With PBEsol on r²SCAN+rVV10 geometries, we obtain for a shorted capacitor of polar (Pca21) HfO2 (001) between Mo(110) electrodes (10 cation planes thick, bcc Mo strained to fit the film, abrupt single-domain model, polarization counted from cubic fluorite) (remark: the same calculation in HSE06 missed its lab check) an electron barrier (interface that the polarization points away from) of 1.65 eV, an electron barrier (interface that the polarization points toward) of 2.07 eV, a hole barrier (interface that the polarization points away from) of 2.74 eV and a hole barrier (interface that the polarization points toward) of 2.32 eV. Calculations on a ferroelectric o-phase (Pca21) Hf₀.₅Zr₀.₅O₂ (001) layer between two grounded Mo (110) contacts (8-cation-layer film, cation-ordered, strained bcc Mo electrodes matching the film, abrupt single domain, cubic fluorite taken as zero polarization, Ta in place of Mo in the top electrode's first plane, the top interface at the head of P) with TASK on r²SCAN+rVV10 geometries (remark: the same calculation in HSE06 missed its lab check) yield an electron barrier (interface that the polarization points away from) of 1.87 eV, an electron barrier (interface that the polarization points toward) of 1.47 eV, a hole barrier (interface that the polarization points away from) of 3.47 eV and a hole barrier (interface that the polarization points toward) of 3.87 eV. With PBEsol on r²SCAN+rVV10 geometries, we obtain for a ferroelectric o-phase (Pca21) Hf₀.₅Zr₀.₅O₂ (001) layer between two grounded W (110) contacts (thickness: 8 cation planes, alloy: ordered, electrodes: bcc W strained to the film, model: abrupt, single-domain, P reference: cubic fluorite, top interface: 100% Al on the outermost cation sites and 1/2 O removed per site, P direction: bottom to top) (remark: the same calculation in HSE06 missed its lab check) an electron barrier (interface that the polarization points toward) of 1.40 eV. With TASK on r²SCAN+rVV10 geometries, we obtain for a shorted metal-ferroelectric-metal structure of Pca2_1 Hf₀.₅Zr₀.₅O₂(001) with Ti-terminated TiN(111) as top and bottom electrodes (8 cation planes thick, ordered alloy, rock-salt TiN strained to fit the film, single domain, polarization counted from cubic fluorite, with Al in place of all the outermost cations and 1/2 O removed for each outermost cation at its top interface, polarized toward the top interface) (remark: the same calculation in HSE06 missed its lab check; an interface reacted) an electron barrier (interface that the polarization points away from) of 1.11 eV, an electron barrier (interface that the polarization points toward) of 0.66 eV, a hole barrier (interface that the polarization points away from) of 4.21 eV and a hole barrier (interface that the polarization points toward) of 4.67 eV.